Simulation summary

Calculations on cubic AuInPdZr in F-43m, cubic (+2% biaxial strain parallel to (111)) with vdW-DF-C09 yield an electronic DOS in a window of about ±0.2 eV centered on the Fermi energy of 0.456 states/eV per atom and an average band velocity magnitude at EF of 5.655 10⁵ m/s.
Calculations on tetragonal Ir2LaSiSn in I4mm, tetragonal with r²SCAN yield an electronic DOS in a window of about ±0.2 eV centered on the Fermi energy of 0.320 states/eV per atom.
Calculations on half-Heusler BiErNi with GGA-PBEsol yield an electronic DOS in a window of about ±0.2 eV centered on the Fermi energy of 2.703 states/eV per atom, an average band velocity magnitude at EF of 0.589 10⁵ m/s, a spin polarization ratio near the Fermi energy of -91.78 %, a shear modulus (VRH average) of 46.38 GPa, an aggregate Young's modulus Y (VRH) of 116.8 GPa and an elastic stiffness constant C11 of 163.7 GPa.
Calculations on tetragonal Ta4W5 in I4/mmm, tetragonal with optPBE-vdW yield an electronic DOS in a window of about ±0.2 eV centered on the Fermi energy of 0.607 states/eV per atom.
With r²SCAN, we obtain for rhombohedral IrNiSi4 in R-3m, rhombohedral (+1.6% uniaxial deformation along [0001]) an electronic DOS in a window of about ±0.2 eV centered on the Fermi energy of 0.185 states/eV per atom.
Calculations on rhombohedral Ag2AlAuSc4 in R-3m, rhombohedral with AM05 yield an electronic DOS in a window of about ±0.2 eV centered on the Fermi energy of 0.867 states/eV per atom.
Calculations on tetragonal Hf4MgN5 in I4/m, tetragonal (+1.5% uniaxial deformation along [001]) with r²SCAN yield an electronic DOS in a window of about ±0.2 eV centered on the Fermi energy of 0.204 states/eV per atom and a uniaxial stress (tension positive) of 7.600 GPa.
With r²SCAN+SOC, we obtain for hexagonal AlAuSc in P-62m, hexagonal (at the lattice parameters of ScAuIn) an electronic DOS in a window of about ±0.2 eV centered on the Fermi energy of 0.292 states/eV per atom.
Calculations on monoclinic AsS2Sb3Se in Cm, monoclinic (at the lattice parameters of Tl3AsSeS2) with rev-vdW-DF2 yield an electronic DOS in a window of about ±0.2 eV centered on the Fermi energy of 0.220 states/eV per atom.
With GGA-PBEsol, we obtain for tetragonal Pt3Sb4Sr2Zr in P-4m2, tetragonal (+2.4% biaxial strain parallel to (001)) an electronic DOS in a window of about ±0.2 eV centered on the Fermi energy of 0.441 states/eV per atom and a mean in-plane stress σ∥ (positive = tensile) of 2.207 GPa.
Calculations on hexagonal Al3Ir2PdZr3 in P-62m, hexagonal (at the lattice parameters of Zr3Co2PdAl3) with LDA yield an electronic DOS in a window of about ±0.2 eV centered on the Fermi energy of 0.404 states/eV per atom.
Calculations on orthorhombic Al3Rh5 in Cmmm, orthorhombic with BLYP yield an electronic DOS in a window of about ±0.2 eV centered on the Fermi energy of 0.612 states/eV per atom.
Calculations on hexagonal B2CaPt6 in P6/mmm, hexagonal with rMS-RPBEl yield an electronic DOS in a window of about ±0.2 eV centered on the Fermi energy of 0.298 states/eV per atom.
Calculations on hexagonal HfMoN2 in P-6m2, hexagonal with SCAN yield an electronic DOS in a window of about ±0.2 eV centered on the Fermi energy of 0.350 states/eV per atom.
With HSE03, we obtain for cubic Ti2U in Fd-3m, cubic an electronic DOS in a window of about ±0.2 eV centered on the Fermi energy of 1.344 states/eV per atom.
With PBEsol+SOC, we obtain for RuO2 in P42/mnm an electronic DOS in a window of about ±0.2 eV centered on the Fermi energy of 0.596 states/eV per atom.